DFT results

isolated system of one neutral scandium atom and one neutral strontium atom, lowest electronic state found, relative to the separated-atom limit / scalar-relativistic MP2 (remark: not checked against measurements; less sure, as one determinant describes the pair poorly) / interaction energy (2 Å apart) 4.634 eV / interaction energy (2.2 Å apart) 3.211 eV / interaction energy (2.4 Å apart) 2.554 eV / interaction energy (2.8 Å apart) 0.898 eV
an isolated pair of neutral Ar and Pt atoms, lowest electronic state found, relative to the separate atoms / scalar-relativistic LDA (remark: not checked against measurements) / interaction energy (0.7 Å apart) 629.4 eV / interaction energy (0.8 Å apart) 373.9 eV / interaction energy (0.9 Å apart) 224.9 eV
an isolated pair of neutral Li and Se atoms, lowest electronic state found, relative to the separate atoms / scalar-relativistic LDA (remark: not checked against measurements) / interaction energy (1.4 Å apart) 2.660 eV / interaction energy (1.5 Å apart) 0.742 eV / interaction energy (1.6 Å apart) -0.584 eV / interaction energy (1.8 Å apart) -2.214 eV / interaction energy (2 Å apart) -3.094 eV
isolated system of one neutral indium atom and one neutral osmium atom, lowest electronic state found, relative to the separated-atom limit / scalar-relativistic ωB97M-V (remark: not checked against measurements) / interaction energy (0.4 Å apart) 8211.0 eV / interaction energy (0.45 Å apart) 5683.0 eV / interaction energy (0.5 Å apart) 4056.6 eV / interaction energy (0.6 Å apart) 2219.1 eV / interaction energy (0.7 Å apart) 1271.5 eV / interaction energy (0.8 Å apart) 745.3 eV
an isolated pair of neutral Li and Fe atoms, lowest electronic state found, relative to the separate atoms / scalar-relativistic r2SCAN (remark: not checked against measurements) / interaction energy (1.3 Å apart) 3.548 eV / interaction energy (1.4 Å apart) 2.230 eV / interaction energy (1.5 Å apart) 1.269 eV / interaction energy (1.6 Å apart) 0.546 eV / interaction energy (1.8 Å apart) -0.405 eV / interaction energy (2 Å apart) -0.898 eV
isolated system of one neutral silicon atom and one neutral tin atom, lowest electronic state found, relative to the separated-atom limit / scalar-relativistic r2SCAN (remark: not checked against measurements) / interaction energy (0.25 Å apart) 7536.4 eV / interaction energy (0.3 Å apart) 5019.4 eV / interaction energy (0.35 Å apart) 3489.9 eV / interaction energy (0.4 Å apart) 2457.7 eV / interaction energy (0.5 Å apart) 1309.4 eV / interaction energy (0.6 Å apart) 767.0 eV
an isolated pair of neutral B and Si atoms, lowest electronic state found, relative to the separate atoms / scalar-relativistic PBE0 (remark: not checked against measurements) / interaction energy (0.3 Å apart) 794.8 eV / interaction energy (0.35 Å apart) 561.8 eV / interaction energy (0.4 Å apart) 403.2 eV / interaction energy (0.45 Å apart) 294.0 eV / interaction energy (0.5 Å apart) 218.0 eV / interaction energy (0.6 Å apart) 126.3 eV
isolated system of one neutral chlorine atom and one neutral strontium atom, lowest electronic state found, relative to the separated-atom limit / scalar-relativistic ωB97M-V (remark: not checked against measurements) / interaction energy (1.8 Å apart) 3.414 eV / interaction energy (2 Å apart) -1.060 eV / interaction energy (2.2 Å apart) -3.185 eV
free pair of neutral xenon atoms, lowest electronic state found, relative to the separated-atom limit / scalar-relativistic ωB97M-V (remark: the same calculation in r2SCAN missed its lab check on noble gases' repulsion below 80 eV) / interaction energy (0.8 Å apart) 829.2 eV / interaction energy (0.9 Å apart) 540.9 eV / interaction energy (1 Å apart) 360.3 eV / interaction energy (1.1 Å apart) 248.0 eV / interaction energy (1.2 Å apart) 175.9 eV / interaction energy (1.3 Å apart) 127.5 eV
isolated system of one neutral selenium atom and one neutral tungsten atom, lowest electronic state found, relative to the separated-atom limit / scalar-relativistic ωB97M-V (remark: not checked against measurements; lacks spin-orbit coupling, which matters here) / interaction energy (1 Å apart) 195.4 eV / interaction energy (1.1 Å apart) 124.5 eV / interaction energy (1.2 Å apart) 80.51 eV / interaction energy (1.3 Å apart) 51.11 eV / interaction energy (1.4 Å apart) 31.09 eV / interaction energy (1.5 Å apart) 17.96 eV
isolated system of one neutral sodium atom and one neutral cesium atom, lowest electronic state found, relative to the separated-atom limit / scalar-relativistic LDA (remark: not checked against measurements) / interaction energy (1.2 Å apart) 51.14 eV / interaction energy (1.3 Å apart) 36.78 eV / interaction energy (1.4 Å apart) 26.67 eV / interaction energy (1.5 Å apart) 19.32 eV / interaction energy (1.6 Å apart) 13.93 eV / interaction energy (1.8 Å apart) 7.165 eV
isolated system of one neutral tellurium atom and one neutral thallium atom, lowest electronic state found, relative to the separated-atom limit / scalar-relativistic LDA (remark: not checked against measurements; lacks spin-orbit coupling, which matters here) / interaction energy (2 Å apart) 1.493 eV / interaction energy (2.2 Å apart) -1.653 eV / interaction energy (2.4 Å apart) -2.868 eV
isolated system of one neutral argon atom and one neutral mercury atom, lowest electronic state found, relative to the separated-atom limit / scalar-relativistic MP2 (remark: not checked against measurements) / interaction energy (1.6 Å apart) 16.86 eV / interaction energy (1.8 Å apart) 8.584 eV / interaction energy (2 Å apart) 4.500 eV / interaction energy (2.2 Å apart) 2.384 eV / interaction energy (2.4 Å apart) 1.252 eV / interaction energy (2.6 Å apart) 0.637 eV
an isolated pair of neutral Ar and Mn atoms, lowest electronic state found, relative to the separate atoms / scalar-relativistic r2SCAN (remark: not checked against measurements) / interaction energy (0.5 Å apart) 891.8 eV / interaction energy (0.6 Å apart) 521.3 eV / interaction energy (0.7 Å apart) 299.1 eV / interaction energy (0.8 Å apart) 174.1 eV / interaction energy (0.9 Å apart) 109.1 eV / interaction energy (1 Å apart) 73.03 eV
an isolated pair of neutral P and Y atoms, lowest electronic state found, relative to the separate atoms / scalar-relativistic Hartree-Fock (remark: not checked against measurements) / interaction energy (0.2 Å apart) 10806.0 eV / interaction energy (0.25 Å apart) 6630.1 eV / interaction energy (0.3 Å apart) 4323.3 eV / interaction energy (0.35 Å apart) 2983.1 eV / interaction energy (0.4 Å apart) 2156.4 eV / interaction energy (0.45 Å apart) 1588.3 eV
isolated system of one neutral calcium atom and one neutral scandium atom, lowest electronic state found, relative to the separated-atom limit / scalar-relativistic ωB97M-V (remark: not checked against measurements) / interaction energy (0.5 Å apart) 896.8 eV / interaction energy (0.6 Å apart) 538.5 eV / interaction energy (0.7 Å apart) 329.3 eV / interaction energy (0.8 Å apart) 200.2 eV / interaction energy (0.9 Å apart) 127.1 eV / interaction energy (1 Å apart) 86.65 eV